Computed values

orthorhombic Ta<sub>3</sub>W<sub>3</sub>Mo<sub>2</sub> (Immm, orthorhombic) by DFT-HSE06 → calculated E<sub>gap</sub> 0.00 eV
tetragonal Y<sub>2</sub>In<sub>3</sub>GaN<sub>6</sub> (P4mm, tetragonal), pressure: 5 GPa by DFT-r2SCAN → mean density of states in a window of roughly ±0.4 eV centred on E<sub>F</sub> 0.156 states/eV per atom
monoclinic MgZnO<sub>2</sub> (Cm, monoclinic), under biaxial strain of +1.6% in the (001) plane, other dimensions fixed by DFT-PBEsol (remark: doubtful) → hole eff. mass (directional harmonic avg.) 0.864 mₑ
Zr2GaB (R-3m) by RPA@r2SCAN → formation energy from the elements -0.51 eV atom⁻¹
CoRhNi10 (I4/mmm), +2.25% shear strain between [001] and [110] by mBEEF → net magnetization 0.86 Bohr magnetons per atom
triclinic C<sub>30</sub>H<sub>36</sub>Br<sub>2</sub>N<sub>2</sub>S<sub>4</sub> (P-1, triclinic) by DFT (LDA) (remark: doubtful: it relaxed to a cell whose proportions differ from the given one's by over 8%) → formation energy from the elements -0.12 eV atom⁻¹
monoclinic yttrium pyrogermanate (Y<sub>2</sub>Ge<sub>2</sub>O<sub>7</sub>) (C2/c, monoclinic) by DFT-r2SCAN → density ρ 4.673 g/cm3, average nearest-neighbor distance 1.841 angstrom, cell length a 6.997 angstrom, b lattice parameter 9.118 angstrom, lattice parameter c 9.902 angstrom, lattice parameter β (conventional cell) 101.8 degrees
orthorhombic MnCu<sub>3</sub>Te<sub>2</sub>Se<sub>2</sub> (Cmm2, orthorhombic) by DFT-PBEsol → formation energy from the elements -0.16 eV atom⁻¹
rhombohedral TlRhS<sub>2</sub> (R3m, rhombohedral) by PET-OMAD-S (machine-learned potential) (remark: without LO-TO splitting) → highest-frequency Γ mode without LO–TO splitting 309 cm^-1
tetragonal NbWFe<sub>2</sub>Co<sub>8</sub> (P-4m2, tetragonal) by DFT-PBEsol → net magnetization 0.97 Bohr magnetons per atom
cubic MoFe<sub>3</sub> (Pm-3m, cubic) by MACE-MPA-0 (machine-learned potential) → isotropic shear modulus μ (Hill approximation) 63.14 GPa, Hill Young's modulus E<sub>H</sub> 168.9 GPa, elastic stiffness coefficient c<sub>11</sub> 206.1 GPa, elastic stiffness coefficient c<sub>12</sub> 157.1 GPa, elastic stiffness coefficient c<sub>44</sub> 116.4 GPa, Hill-averaged Poisson ratio 0.338
trigonal lithium hexafluorogermanate (Li<sub>2</sub>GeF<sub>6</sub>) (P321, trigonal) by DFT-PBEsol → static dielectric constant 7.2